First-principles data

At the r²SCAN+rVV10 level, the band of the Hf-Cl stretch of Cl bonded to Hf (2 modes per cell) at the reacting site after the step O-H* + HfCl4 → O-HfCl3* + HCl on hydroxylated m-ZrO2(001) with 7.5 bridging OH/nm² (1.1 nm² cell) (remark: such values missed their lab check in r2SCAN+rVV10; the product may have lower forms; less sure, as it couples to atoms that were held) shows an intensity-weighted centroid of the harmonic frequencies of 323 cm^-1 and a harmonic frequency of the deuterated isotopologue (D replacing H) of 325 cm^-1.